| formula | space group | theory | remark | result |
|---|---|---|---|---|
| NH4Sm(C2O4)(SO4)·H2O | P21/c | HSE06 | 4f levels left out | calculated band gap 5.24 eV |
| ordered Zr1.5Ti0.5Cu | P4/mmm | r2SCAN | - | hyperbolic spectral bandwidth Δ(ħω) 0.00 eV; absorptive part ε2 of the interband dielectric function averaged from 800 to 2500 nm 46 |
| Zr2NbRh5 | Pbam | r2SCAN | - | volume per atom 16.1 Å3/atom |
| NiVTe2 | Cmce | r2SCAN+rVV10 | - | avg. Bader vol. (Ni) 12.6 Å3; avg. Bader vol. (V) 11.2 Å3; avg. Bader vol. (Te) 31.9 Å3 |